Calculated properties

Calculations on the Al-terminated θ-CuAl2(110) / Si-terminated fluorite CoSi2(111) junction (layers listed bottom to top, 4:7 commensurate supercell, up to 1.8% strain, close-packed directions misaligned by 9° between successive crystals) with DFT (PBEsol) (remark: the same calculation in r2SCAN missed its lab check; an idealized interface; a lower structure may exist) yield a work of adhesion (between the lower CuAl2 and the upper CoSi2) of 2.10 J/m².
With DFT (r2SCAN), we obtain for the fcc Cu(111)/TiN(001)/fcc Cu(111) junction with 2 atomic layers of rock-salt TiN (layers given from bottom to top, coincidence supercell of 5:3:5 surface cells, strain ≤ 2.3%, close-packed directions rotated by 14° then 14° from one crystal to the next, both leads in the same orientation) (remark: this method missed its lab check; an idealized interface) a work of adhesion (between the TiN and the upper Cu) of 1.48 J/m².
With RPBE, we obtain for the bcc Mo(110) / Ta-terminated CuAl2-type Ta2Si(110) junction (layers listed bottom to top, 10:3 commensurate supercell, up to 2% strain, close-packed directions misaligned by 1° between successive crystals) (remark: the same calculation in r2SCAN missed its lab check; an idealized interface) a work of adhesion (between the lower Mo and the upper Ta2Si) of 3.52 J/m².
With RPBE, we obtain for the Al-terminated θ-CuAl2(110) / L12 Al3Sc(111) junction (listed bottom to top, 4:3 surface-cell match, strain ≤ 2.1%, close-packed rows parallel) (remark: the same calculation in r2SCAN missed its lab check; an idealized interface) a work of adhesion (between the lower CuAl2 and the upper Al3Sc) of 1.52 J/m².
Calculations on the coincidence interface of Mo(110) with N-terminated TiN(111) (commensurate 14:13 interface supercell, rotated 0.8°, TiN strained 0.2%/-2.7%) with RPBE (remark: the same calculation in r2SCAN missed its lab check; an idealized interface) yield a work of adhesion of 3.98 J/m² and a work of separation (each face keeping its interfacial atoms) of 4.40 J/m².
Calculations on fcc-Rh(111)/rs-TiN(111)/fcc-Rh(111) with an N-terminated, 11-atomic-layer TiN film (stack listed bottom to top, 9:7:9 surface unit cells, maximum strain 1.2%, twist between close-packed rows of successive crystals 19° then 19°, leads twinned) with RPBE (remark: the same calculation in r2SCAN missed its lab check; an idealized interface) yield a work of adhesion (between the TiN and the upper Rh) of 1.26 J/m².
Calculations on the coincidence interface of Mo(110) with β-Si3N4(0001) (commensurate 15:2 interface supercell, rotated 19.5°, Si3N4 strained 3.6%/1.5%) with r²SCAN+rVV10 (remark: the same calculation in r2SCAN missed its lab check; an idealized interface; the partner is strained, as a thick film wouldn't be; a lower structure may exist) yield a work of adhesion of 3.68 J/m² and a work of separation (each face keeping its interfacial atoms) of 3.82 J/m².
Calculations on the Ta-terminated rock-salt TaN(111) / CsCl-type NiAl(110) junction (listed from the bottom up, matched at 11:8 surface cells, strained by up to 1.8%, each crystal's close-packed rows turned from the last one's by 8°) with DFT (r2SCAN) (remark: this method missed its lab check; an idealized interface) yield a work of adhesion (between the lower TaN and the upper NiAl) of 4.06 J/m².
Calculations on the bcc Mo(110) / bcc W(110) junction (the lowest in energy of 3 small samples, listed from the bottom up, strained by up to 0.3%, close-packed rows parallel, with about 25% of the atoms exchanged at random between the two interfacial planes) with DFT (PBEsol) (remark: the same calculation in r2SCAN missed its lab check; the mixing is imposed, and needn't be stable) yield a work of adhesion (between the lower Mo and the upper W, including the energy of unmixing) of 6.75 J/m².
With RPBE, we obtain for the Al-terminated θ-CuAl2(110) / 4 atomic planes of bcc Mo(110) / Al-terminated θ-CuAl2(110) junction (written from the bottom layer up, lattice-matched with 5:15:5 surface cells, strains up to 3.6%, close-packed rows misoriented by 2° at the lower interface and 2° at the upper) (remark: the same calculation in r2SCAN missed its lab check; an idealized interface) a work of adhesion (between the Mo and the upper CuAl2) of 2.56 J/m².
Calculations on the Al-terminated θ-CuAl2(110) / MnP-type NiSi(010) junction (layers listed bottom to top, 4:3 commensurate supercell, up to 2.5% strain, close-packed directions misaligned by 13° between successive crystals) with DFT (PBEsol) (remark: the same calculation in r2SCAN missed its lab check; an idealized interface) yield a work of adhesion (between the lower CuAl2 and the upper NiSi) of 2.54 J/m².
Calculations on the bcc Mo(110) / Lu-terminated C15 Al2Lu(111) junction (listed bottom to top, 14:4 surface-cell match, strain ≤ 2.9%, close-packed rows parallel) with DFT (PBEsol) (remark: the same calculation in r2SCAN missed its lab check; an idealized interface) yield a work of adhesion (between the lower Mo and the upper Al2Lu) of 3.14 J/m².
Calculations on the coincidence interface of Ir(111) with Ti(0001) (16:13 surface cells in registry, relative rotation 13.9°, titanium strained by 2.7% and 2.7%) with r²SCAN+rVV10 (remark: the same calculation in r2SCAN missed its lab check; an idealized interface; the interface's composition is only metastable) yield a work of adhesion of 6.28 J/m².
Calculations on the fcc Rh(111)/TaN(001)/fcc Rh(111) junction with 4 atomic layers of rock-salt TaN (stack listed bottom to top, 15:10:15 surface unit cells, maximum strain 2.2%, twist between close-packed rows of successive crystals 4° then 4°, leads twinned) with DFT (r2SCAN) (remark: this method missed its lab check; an idealized interface; it has moments that may be an artifact) yield a work of adhesion (between the TaN and the upper Rh) of 4.14 J/m².
Calculations on Rh(111) under a methylated silica monolayer that faces it with 2 methyl groups and 2 hydroxyl groups per Si8O12 cell (a stand-in for low-k material) with r²SCAN+rVV10 (remark: not checked against measurements; an idealized interface; one of the cells came out magnetic) yield a work of adhesion of 0.31 J/m².
Calculations on the Ir(111)/RuSi(110) interface (fcc/CsCl structure) (listed bottom to top, 13:7 surface-cell match, strain ≤ 1%, close-packed rows parallel) with DFT (PBEsol) (remark: the same calculation in r2SCAN missed its lab check; an idealized interface) yield a work of adhesion (between the lower Ir and the upper RuSi) of 4.20 J/m².
Calculations on the stack of bottom (110) BCC Mo, 7 monolayers of (0001) HCP Ru and top (110) BCC Mo (written from the bottom layer up, lattice-matched with 14:15:14 surface cells, strains up to 1.8%, close-packed rows misoriented by 11° at the lower interface and 11° at the upper) with DFT (PBEsol) (remark: the same calculation in r2SCAN missed its lab check; an idealized interface) yield a work of adhesion (between the Ru and the upper Mo) of 5.24 J/m².
Calculations on the hcp Ru(0001) / B20 RhSi(001) junction (layers listed bottom to top, 14:4 commensurate supercell, up to 0.5% strain, close-packed directions misaligned by 9° between successive crystals) with DFT (r2SCAN) (remark: this method missed its lab check; an idealized interface) yield a work of adhesion (between the lower Ru and the upper RhSi) of 3.52 J/m².
With RPBE, we obtain for the CsCl-type RuAl(110) / C54 TiSi2(001) junction (stacking order from bottom to top, 8:5 coincidence of surface cells, maximum strain 1.1%, 24° twist between close-packed rows of successive crystals, axes chosen so that a < b < c) (remark: the same calculation in r2SCAN missed its lab check; an idealized interface) a work of adhesion (between the lower RuAl and the upper TiSi2) of 3.44 J/m².
With RPBE, we obtain for the bcc Mo(110) / L12 Ni3Si(111) junction (listed from the bottom up, matched at 12:4 surface cells, strained by up to 2.5%, each crystal's close-packed rows turned from the last one's by 7°) (remark: the same calculation in r2SCAN missed its lab check; an idealized interface) a work of adhesion (between the lower Mo and the upper Ni3Si) of 3.62 J/m².
Calculations on the fcc Rh(111) / B20 CoSi(001) junction (listed from the bottom up, matched at 15:5 surface cells, strained by up to 1.6%, each crystal's close-packed rows turned from the last one's by 3°) with DFT (r2SCAN) (remark: this method missed its lab check; an idealized interface) yield a work of adhesion (between the lower Rh and the upper CoSi) of 3.57 J/m².
With DFT (PBEsol), we obtain for the bcc Mo(110) / 6 atomic planes of Ta-terminated anti-CdI2-type Ta2N(0001) / bcc Mo(110) junction (ordered bottom → top, 9:8:9 lateral supercell, strained ≤2.5%, close-packed directions in parallel) (remark: the same calculation in r2SCAN missed its lab check; an idealized interface) a work of adhesion (between the Ta2N and the upper Mo) of 5.87 J/m².
Calculations on the C11b WSi2(110) / 4 atomic planes of rock-salt TiN(001) / C11b WSi2(110) junction (listed from the bottom up, matched at 6:12:6 surface cells, strained by up to 2.3%, each crystal's close-packed rows turned from the last one's by 3° then 3°) with DFT (r2SCAN) (remark: this method missed its lab check; an idealized interface) yield a work of adhesion (between the TiN and the upper WSi2) of 1.38 J/m².
With RPBE, we obtain for the C49 ZrSi2(001) / 4 atomic planes of hcp Ru(0001) / C49 ZrSi2(001) junction (written from the bottom layer up, lattice-matched with 4:17:4 surface cells, strains up to 2.5%, close-packed rows misoriented by 10° at the lower interface and 10° at the upper) (remark: the same calculation in r2SCAN missed its lab check; an idealized interface) a work of adhesion (between the Ru and the upper ZrSi2) of 3.01 J/m².
Calculations on the TaC(001)/Cu(111) (rock-salt/fcc) heterostructure (layers listed bottom to top, 5:9 commensurate supercell, up to 1% strain, close-packed directions misaligned by 16° between successive crystals) with RPBE (remark: the same calculation in r2SCAN missed its lab check; an idealized interface) yield a work of adhesion (between the lower TaC and the upper Cu) of 1.34 J/m².
Calculations on hcp ruthenium(0001) / CsCl-structured RhAl(110) (listed bottom to top, 15:8 surface-cell match, strain ≤ 1.9%, close-packed rows parallel) with DFT (PBEsol) (remark: the same calculation in r2SCAN missed its lab check; an idealized interface) yield a work of adhesion (between the lower Ru and the upper RhAl) of 4.26 J/m².
With DFT (r2SCAN), we obtain for the Ru (hcp)/TiC (rock salt, 4 atomic layers)/Ru (hcp) stack in the (0001)/(001)/(0001) orientation (written from the bottom layer up, lattice-matched with 15:10:15 surface cells, strains up to 1.8%, close-packed rows misoriented by 4° at the lower interface and 4° at the upper) (remark: this method missed its lab check; an idealized interface) a work of adhesion (between the TiC and the upper Ru) of 3.20 J/m².
With rev-vdW-DF2, we obtain for the coincidence interface of Ru(0001) with two sheets of graphene (supercell with 13:16 surface unit cells, rotation angle 13.9°, in-plane strains in graphene of -1% and -1%) (remark: the same calculation in r2SCAN missed its lab check; an idealized interface; a lower structure may exist) a work of adhesion of 0.57 J/m².
Calculations on the coincidence interface of Si-terminated CoSi2(111) with Si-terminated 3C-SiC(111) (commensurate 9:13 interface supercell, rotated 13.9°, SiC strained 1.5%/1.5%) with DFT (PBEsol) (remark: the same calculation in r2SCAN missed its lab check; an idealized interface; its electronic or magnetic state is unsure) yield a work of adhesion of 3.29 J/m².
Calculations on the coincidence interface of Si-terminated CoSi2(111) with β-Si3N4(0001) (commensurate 4:1 interface supercell, rotated 0°, Si3N4 strained -1.2%/-1.2%) with RPBE (remark: the same calculation in r2SCAN missed its lab check; an idealized interface) yield a work of adhesion of 2.40 J/m².
With DFT (r2SCAN), we obtain for the CsCl-type IrAl(110) / Si-terminated fluorite NiSi2(111) junction (listed from the bottom up, strained by up to 1.6%, each crystal's close-packed rows turned from the last one's by 9°) (remark: this method missed its lab check; an idealized interface) a work of adhesion (between the lower IrAl and the upper NiSi2) of 2.28 J/m².
With RPBE, we obtain for the bcc W(110) / Si-terminated fluorite NiSi2(111) junction (layers listed bottom to top, 15:8 commensurate supercell, up to 2% strain, close-packed directions misaligned by 5° between successive crystals) (remark: the same calculation in r2SCAN missed its lab check; an idealized interface) a work of adhesion (between the lower W and the upper NiSi2) of 2.78 J/m².